We ran r2SCAN on Co2Ni3 (I4/mmm) and found that its unscreened plasma frequency is 7.00 eV, its root-mean-square Fermi velocity is 5.27 ×10⁵ m/s, its resistivity–mean free path product (ρλ) is 6.60 ×10⁻¹⁶ Ω m², its lowest Drude plasma frequency is 6.70 eV, its Drude plasma energy (maximum over directions) is 7.15 eV and its product of resistivity and electron mean free path along the most favourable axis is 5.74 ×10⁻¹⁶ Ω m².